First-principles data

Formula  Symmetry  Method  Bulk modulus [GPa]  experiment
BeCo2Ti  P4/mmm, #123  DFT-r2SCAN  169  -
PdCr4  I4/m, #87  r2SCAN+rVV10  116  -
Cs2Te  Fm-3m, #225  r2SCAN+rVV10  12  -
MoTi4Ge3  I4/mcm, #140  DFT-r2SCAN  159  -
RuMnTc3V3  R-3m, #166  DFT-r2SCAN  254  -
CoGa2  P4/mmm  DFT (LDA)  140  -
Co2MgSc3  P4/mmm, #123  DFT-r2SCAN  72  -
Hf3SiC2  P63/mmc, #194  DFT-r2SCAN  190  -
Pd4AgNa7Te7Se  Cm, #8  DFT-r2SCAN  30  -
SnPtV2Sb2  Cmcm, #63  DFT-r2SCAN  97  -
Cr2SiO4  Fddd, #70  r2SCAN+U+rVV10  127  bulk modulus 95 GPa
CoCs2O3  Cmcm, #63  DFT-r2SCAN  36  -